* Ca$_2$V$_3$O$_8$ in C2/m: r²SCAN+U lowest optical vibration 153 cm⁻¹
* HgZn$_2$Te$_3$ in Cc, temperature: 300, mass of: Hg, mass: 65.4: Boltzmann equation in r²SCAN, with Hg's mass set to 65.4 mean lattice thermal conductivity at 300 K by the Boltzmann equation in r2SCAN, with one element's mass changed 4.17 W/(m K), lattice thermal conductivity in its best direction at 300 K by the Boltzmann equation in r2SCAN, with one element's mass changed 4.38 W/(m K), lattice thermal conductivity in its worst direction at 300 K by the Boltzmann equation in r2SCAN, with one element's mass changed 3.98 W/(m K), ratio of the best direction's lattice thermal conductivity to the worst's at 300 K by the Boltzmann equation in r2SCAN, with one element's mass changed 1.10, mean lattice thermal conductivity with one isotope of each element at 300 K by the Boltzmann equation in r2SCAN, with one element's mass changed 4.21 W/(m K), mean width of the phonons, as a share of their frequency, at 300 K by the Boltzmann equation in r2SCAN, with one element's mass changed 1.91 %
* Bi3ScMo2O12 in C2/c, temperature: 300, grain: 20, mass of: Bi, mass: 73.0: Boltzmann equation in the hybrid HSE06, with Bi's mass set to 73 share of the lattice thermal conductivity that is tunnelling between modes at 300 K by the Boltzmann equation in HSE06, with one element's mass changed 35.45 %, share of the heat-carrying phonons' scattering that is by four-phonon collisions at 300 K by the Boltzmann equation in HSE06, with one element's mass changed 11.5 %, free path beyond which half of the heat is carried at 300 K by the Boltzmann equation in HSE06, with one element's mass changed 8.1 nm, lattice thermal conductivity along a at 300 K by the Boltzmann equation in HSE06, with one element's mass changed 1.76 W/(m K), lattice thermal conductivity along b at 300 K by the Boltzmann equation in HSE06, with one element's mass changed 1.11 W/(m K), lattice thermal conductivity along c at 300 K by the Boltzmann equation in HSE06, with one element's mass changed 2.04 W/(m K)
* TiW3 in Fm-3m: r2SCAN volume 15.8 Å³ per atom
* ordered Ta$_{0.25}$Nb$_{0.75}$Te$_2$ in P$\bar{6}$m2: r²SCAN, from the optical spectrum plasma energy of the free electrons 2.64 eV
* Fe$_3$Ni$_5$ in Cmmm: r2SCAN density 8.68 g/cm³, energy above competing phases 13 meV/atom, cohesive energy 4.76 eV/atom, states at Fermi level 0.51 per eV per atom
* La3AlC3 in Pmma: r2SCAN formation energy -0.37 eV per atom
* Pt$_5$B$_2$ in C2/c: r2SCAN formation energy -0.19 eV per atom
* BaCuScS$_3$ in Cmcm: a photodiode's simulation (drift-diffusion, with HSE06's gap and AMSET on r²SCAN's bands) bandwidth-efficiency product 0.00 GHz
* Ti$_3$CBi in Cmcm: Meep, on r²SCAN+rVV10 wire-grid extinction ratio at 193 nm 19.0 dB, wire-grid transmittance at 193 nm 33 %
* Nb$_3$Mo$_2$Ru in Cmmm: r2SCAN density 9.66 g/cm³, energy above competing phases 3 meV/atom, cohesive energy 6.36 eV/atom, states at Fermi level 0.57 per eV per atom
* Fe$_4$Ni$_{15}$Ge in P4/mmm: r²SCAN+DMFT at 600 K with a fixed double counting daylight transmittance of a metal's 10 nm film by DMFT 26 %, paramagnet's gap in DMFT's optics 0.0 eV, weight of the conductivity under 0.5 eV by DMFT, as a share of the bands' 59 %, absorption coefficient at 5000 nm by DMFT 30.1 per μm, reflectance at 5000 nm by DMFT 85 %, solar absorptance of a flat surface by DMFT 31.2 %